Computed values

At the PBE0@PBE level, the (010) surface plane of orthorhombic MgGeN2 (13.3 Å film) shows a CBM depth below vacuum of 2.55 eV.
At the DFT (PBE) level, the (100) surface plane of tetragonal ordered Si2.5Ge1.5C (I-4m2) (3.6 Å film) shows a CBM depth below vacuum of 4.30 eV.
According to DFT (PBEsol), the (110) surface plane of zinc-blende HfC (F-43m) (10.6 Å film) has a CBM depth below vacuum of 3.05 eV.
According to WC, the (110) surface plane of zinc-blende SiC (4.6 Å film, hydrogen-capped) has a CBM depth below vacuum of 2.64 eV.